First-principles data

Calculations on a neutral vacant S site in monoclinic ordered CdS0.25Se0.75 in C2/m (32-atom supercell, elemental reference states) with DFT-HSE06 (remark: doubtful: it includes the strain energy of another functional's geometry) yield an E_f of 2.23 eV. With SG4, we obtain for neutral Ge on the Si site (site 2 of 8) in triclinic Sn3Ge3Si8 in P1 (42-atom supercell, elemental reference states) (remark: doubtful: it includes the strain energy of another functional's geometry) an E_f of -0.07 eV. Calculations on a neutral vacant Au site (9-fold site) in orthorhombic Au2Al in Cmc2_1 (36-atom supercell, Al-rich conditions) with DFT-HSE06 (remark: doubtful: it includes the strain energy of another functional's geometry) yield an E_f of 0.37 eV. With DFT (LDA), we obtain for neutral interstitial Ti in orthorhombic Ti4N3 in Cmmm (28-atom supercell, N-rich conditions) (remark: doubtful: it includes the strain energy of another functional's geometry) an E_f of 9.44 eV. With DFT-r2SCAN, we obtain for a neutral vacant Fe site in tetragonal FeAlSi in I4mm (27-atom supercell, elemental reference states) an E_f of 2.16 eV. With DFT-r2SCAN, we obtain for a neutral O interstitial defect in triclinic In5AlN5As in P1 (24-atom supercell, elemental reference states) an E_f of -0.59 eV. With MS-PBEl, we obtain for neutral Al on the Sb site (site 2 of 3) in orthorhombic Ga6AlAsSb6 in Imm2 (28-atom supercell, elemental reference states) (remark: doubtful: it includes the strain energy of another functional's geometry) an E_f of 1.46 eV. Calculations on a neutral Sn interstitial in SnZnO2 in P-1 (32-atom cell, from the pure elements) with BEEF-vdW (remark: doubtful: it includes the strain energy of another functional's geometry) yield an E_f of 2.23 eV. With PET-OMAD-S (machine-learned potential), we obtain for a neutral vacant Mo site in tetragonal HfZrMoRh in P4mm (32-atom supercell, elemental reference states) an E_f of 1.42 eV. With DFT-HSE06, we obtain for a neutral B interstitial defect in rhombohedral YZr3Al8 in R3m (36-atom supercell, elemental reference states) (remark: doubtful: it includes the strain energy of another functional's geometry) an E_f of 2.04 eV. With DFT (LDA), we obtain for neutral Ga on the As site in tetragonal ordered GaP0.5As0.5 in P-4m2 (32-atom supercell, elemental reference states) (remark: doubtful: it includes the strain energy of another functional's geometry) an E_f of 1.82 eV. Calculations on a neutral Ge vacancy in SrRhIrGe2 in I-4m2 (25-atom cell, from the pure elements) with mBEEF (remark: doubtful: it includes the strain energy of another functional's geometry) yield an E_f of 3.16 eV.